compound; space group; method; remark; result
V₂GaC; P6₃/mmc; RPBE; not checked against measurements; "λep 0.284; a-axis transport EPC constant 0.319; transport electron-phonon coupling strength λtr for current along c 0.298; ωln (log-averaged phonon frequency) 29.9 meV"
LuRh₃B₂; P6/mmm; r²SCAN; not checked against measurements; "λep 0.883; a-axis transport EPC constant 0.765; transport electron-phonon coupling strength λtr for current along c 1.10; ωln (log-averaged phonon frequency) 11.1 meV"
MgNi2Sn; Fm-3m; GGA-PBEsol; not checked against measurements; "λep 0.316; transport electron-phonon coupling constant λtr 0.357; ωln (log-averaged phonon frequency) 12.9 meV"
LuCd2; P6/mmm; GGA-PBEsol; "not checked against measurements; the phonons aren't converged; the lattice has imaginary phonons at 295 K in one or more functionals"; "λep 0.427; a-axis transport EPC constant 0.417; transport electron-phonon coupling strength λtr for current along c 0.608; ωln (log-averaged phonon frequency) 8.41 meV"
S-phase Al₂CuMg; -; GGA-PBEsol; not checked against measurements; "λep 0.238; a-axis transport EPC constant 0.225; transport electron-phonon coupling constant λtr along b 0.228; transport electron-phonon coupling strength λtr for current along c 0.216; ωln (log-averaged phonon frequency) 23.7 meV"
SrAg2Si2; I4/mmm; GGA-PBEsol; not checked against measurements; "λep 0.233; a-axis transport EPC constant 0.247; transport electron-phonon coupling strength λtr for current along c 0.226; ωln (log-averaged phonon frequency) 18.6 meV"
B2 MgAu; Pm-3m; r²SCAN + spin-orbit coupling; not checked against measurements; "λep 0.450; transport electron-phonon coupling constant λtr 0.506; ωln (log-averaged phonon frequency) 7.51 meV"
L12 TaRh3; Pm-3m; RPBE; not checked against measurements; "λep 0.240; transport electron-phonon coupling constant λtr 0.244; ωln (log-averaged phonon frequency) 19.5 meV"